Calculations on an O atom (bonded to 1 In, 1 Ga and 1 Zn; 2.80 Å from the defect) at an O vacancy holding one H (charge -1; as H on metal; the missing O was bonded to 2 Ga and 2 Zn; nearest metals Ga at 1.8 Å, Zn at 2.5 Å, Ga at 2.9 Å, In at 3.3 Å and Zn at 3.5 Å) in low-density a-InGaZnO4 model with ρ = 5.24 g·cm⁻³ with r²SCAN (remark: not checked against measurements; a learned potential made the glass; it may ionize in a larger cell; metals trap two of the electrons, and in HSE06 such forms are almost never as stable as charge +1; includes a lasting rearrangement of the glass; without the cell's charged background, about 0.2 eV higher per unit of positive charge; with the core hole its sign may differ) yield an O 1s binding energy shift without final-state effects, relative to the O average in the defect-free film of -0.15 eV and an initial-state ΔBE(O 1s) vs. the same atom without the defect of -0.25 eV.

With rev-vdW-DF2, we obtain for the band of the rock of NH2 bonded to Si (mixed with the Si-N stretch of NH2 bonded to Si; motion of the slab's own bonds; 8 modes per cell) at the reacting site before the step N-H* + HfCl4 → N-HfCl3* + HCl on α-cristobalite SiO2(101) at a coverage of 4.9 NH2 nm⁻² (1.6 nm² supercell) (remark: such values missed their lab check in r2SCAN+rVV10; one of several forms of this termination) an intensity-weighted centroid of the harmonic frequencies of 901 cm^-1.

Calculations on an O atom (in ClMoO2; bonded to Mo, and to Hf of the surface) of the adsorbed product of the step N-H* + MoO2Cl2 → N-MoO2Cl* + HCl on aminated monoclinic HfO2(001) (bridging NH2: 3.8 nm⁻², bridging OH: 3.8 nm⁻²) (adsorbate coverage of 0.95 per nm²) with PBEsol ΔSCF on r²SCAN+rVV10 geometries (remark: its lab check passed, but had no case like this; the surface is metastable, as it has a lower form; the product may have lower forms) yield an EB(O 1s) (adsorbate-free surface E_vac = 0, calibrated to one experimental line) of 534.86 eV and an O 1s binding energy shift relative to the substrate peak of 0.05 eV.

With r²SCAN on r²SCAN+rVV10 geometries, we obtain for reacted atomic F (turned into HF (with H from the slab, with no bond to the surface)) on H/Ru(0001) (1 ML, fcc hollow) (adsorbate coverage of 0.99 per nm²) (remark: other products may be lower) a work function of the adsorbate-covered surface of 5.67 eV.